1. Mg4As2O in I4/mmm: MACE-MPA-0 (machine-learned potential) V/N 16.7 Å³ per atom
2. MgGePAs in I212121: WC V/N 23.3 Å³ per atom